r2SCAN predicts that Cs1 O19 P5 Ti3 in #8 has a C11 of 135 GPa, a C12 of 61.5 GPa, a C13 of 62.4 GPa, a C22 of 176 GPa, a C23 of 56.9 GPa and a C33 of 220 GPa.

r2SCAN gives In2 Na2 S6 Si1 in #9 a C46 of 0.4 GPa.